Simulation summary

TiN in Fm-3m, Ru on Ti's site at the coherent twin boundary through the cations on (111) | RPBE on r2SCAN geometries (remark: not checked against measurements) | segregation energy (on the site nearest the fault plane, negative if bound) -0.293 eV
Ag in Fm-3m, #225, Sn substituting for Ag at the unstable stacking fault for 1/6[11-2] slip on (111) | RPBE on r2SCAN geometries (remark: not checked against measurements) | segregation energy (on the site nearest the fault plane, negative if bound) -0.035 eV
Ru in P6_3/mmc, #194, Te replacing Ru at the I1 fault, (0001) plane, | PBEsol on r2SCAN geometries (remark: not checked against measurements; the reference site may not be converged) | segregation energy (on the site nearest the fault plane, negative if bound) -0.546 eV
InP in F-43m, #216, Al substituting for In at the (110) antiphase boundary, after sliding sideways from the ideal structure, charge 0 | r2SCAN (remark: not checked against measurements; the reference site may not be converged) | segregation energy (on the site nearest the fault plane, negative if bound) 0.268 eV | segregation energy (on the lowest site near the fault, negative if bound) 0.082 eV
Co/Si-terminated CoSi(100) with one Co atom 0.9 Å below the surface replaced by N, N relaxes off the site | BEEF-vdW on rescaled rev-vdW-DF2 geometries (remark: the same calculation in rev-vdW-DF2 missed its lab check on pure metals; metastable, as the impurity lies over 1 eV lower away from the site) | segregation energy (from the like site 4.3 Å deep, negative if this site is favored) -1.07 eV
TaSi2 in P6222, Pd on Ta's site at the stacking fault on (0001), with a shift of 1/6[2-1-10] | RPBE on r2SCAN geometries (remark: not checked against measurements) | segregation energy (on the site nearest the fault plane, negative if bound) 0.269 eV | segregation energy (on the lowest site near the fault, negative if bound) -0.334 eV
SiC in F-43m, #216, Al substituting for C at the (111) coherent twin boundary, a rotation twin, charge -1 | HSE06 on r2SCAN geometries (remark: not checked against measurements) | segregation energy (on the site nearest the fault plane, negative if bound, from the side of the polar fault on which the guest's energy is lower) 0.095 eV | segregation energy (on the lowest site near the fault, negative if bound, from the side of the polar fault on which the guest's energy is lower) -0.004 eV
IrAl in Pm-3m, #221, Fe substituting for Al at the (110) antiphase boundary, with a shift of 1/2[1-11], after sliding sideways from the ideal structure | r2SCAN (remark: not checked against measurements) | segregation energy (on the site nearest the fault plane, negative if bound) 0.109 eV | segregation energy (on the lowest site near the fault, negative if bound) 0.036 eV
GaSb in F-43m, #216, Ge_Ga at the ISF on the (111) plane, charge +1 | r2SCAN (remark: not checked against measurements) | segregation energy (on the site nearest the fault plane, negative if bound, from the side of the polar fault on which the guest's energy is lower) -0.003 eV | segregation energy (on the lowest site near the fault, negative if bound, from the side of the polar fault on which the guest's energy is lower) -0.004 eV
Mo in Im-3m, #229, molybdenum vacancy at the unstable stacking fault (USF) on (110) for a slip vector of 1/2[1-11] | RPBE on r2SCAN geometries (remark: not checked against measurements) | segregation energy (on the site nearest the fault plane, negative if bound) -0.668 eV
Rh in Fm-3m, #225, Zr_Rh at the ISF on the (111) plane | PBEsol on r2SCAN geometries (remark: not checked against measurements) | segregation energy (on the site nearest the fault plane, negative if bound) -0.210 eV
Ir in Fm-3m, #225, Sc_Ir at the ISF on the (111) plane | RPBE on r2SCAN geometries (remark: not checked against measurements) | segregation energy (on the site nearest the fault plane, negative if bound) -0.341 eV
Nb in Im-3m, #229, Sn substituting for Nb at the (112) coherent twin boundary, after sliding sideways from the ideal structure | r2SCAN (remark: not checked against measurements; the reference site may not be converged) | segregation energy (on the site nearest the fault plane, negative if bound) -0.034 eV
Zr in P6_3/mmc, #194, Bi substituting for Zr at the I2 intrinsic stacking fault on (0001) | r2SCAN (remark: not checked against measurements) | segregation energy (on the site nearest the fault plane, negative if bound) -0.486 eV
ZnO in P63mc, Ga on Zn's site at the I2 stacking fault on (0001), charge +1 | PBEsol on r2SCAN geometries (remark: not checked against measurements) | segregation energy (on the site nearest the fault plane, negative if bound, from the side of the polar fault on which the guest's energy is lower) 0.119 eV | segregation energy (on the lowest site near the fault, negative if bound, from the side of the polar fault on which the guest's energy is lower) 0.008 eV
Re in P6_3/mmc, #194, B on an interstitial site at the deformation-type I2 stacking fault on (0001) | PBEsol on r2SCAN geometries (remark: not checked against measurements) | segregation energy (on the lowest site in the fault, negative if bound) 0.029 eV
GaP in F-43m, #216, Al substituting for Ga at the (111) coherent twin boundary, a rotation twin, charge 0 | r2SCAN (VASP) (remark: not checked against measurements) | segregation energy (on the site nearest the fault plane, negative if bound) 0.000 eV | segregation energy (on the lowest site near the fault, negative if bound) -0.008 eV
GaAs in F-43m, #216, interstitial lithium at an intrinsic stacking fault on the (111) plane, charge +1 | PBEsol on rescaled r2SCAN geometries (VASP) (remark: not checked against measurements; a relaxation didn't converge; uncertain by about 0.005 eV from the potential step across the fault) | segregation energy (on the lowest site in the fault, negative if bound, from the side of the polar fault on which the guest's energy is lower) -0.056 eV
Os in P6_3/mmc, #194, C on an interstitial site at the deformation-type I2 stacking fault on (0001) | r2SCAN (remark: not checked against measurements) | segregation energy (on the lowest site in the fault, negative if bound) -1.998 eV
Ge in Fd-3m, C on Ge's site at the coherent twin boundary on (111), charge 0 | PBEsol on rescaled r2SCAN geometries (VASP) (remark: not checked against measurements) | segregation energy (on the site nearest the fault plane, negative if bound) 0.028 eV | segregation energy (on the lowest site near the fault, negative if bound) -0.016 eV
GaN in P6_3mc, #186, Cu on an interstitial site at the deformation-type I2 stacking fault on (0001), charge +1 | r2SCAN (remark: not checked against measurements) | segregation energy (on the lowest site in the fault, negative if bound, from the side of the polar fault on which the guest's energy is lower) -0.080 eV
InAs in F-43m, #216, As substituting for In at the (110) antiphase boundary, after sliding sideways from the ideal structure, charge 0 | PBEsol on r2SCAN geometries (remark: not checked against measurements) | segregation energy (on the site nearest the fault plane, negative if bound) -0.361 eV
AlAs in F-43m, #216, Mn_Al at the ISF on the (111) plane, charge -1 | HSE06 on r2SCAN geometries (remark: not checked against measurements) | segregation energy (on the site nearest the fault plane, negative if bound, from the side of the polar fault on which the guest's energy is lower) 0.002 eV | segregation energy (on the lowest site near the fault, negative if bound, from the side of the polar fault on which the guest's energy is lower) -0.017 eV
single B-for-Si substitution 0.4 Å under the terminating Sc plane of ScSi(010), axes c < a < b | RPBE on rescaled rev-vdW-DF2 geometries (remark: the same calculation in rev-vdW-DF2 missed its lab check on pure metals; run without spin, though it may be magnetic; reference state: run without spin, though it may be magnetic) | segregation energy (from the like site 5.4 Å deep, negative if this site is favored) -0.04 eV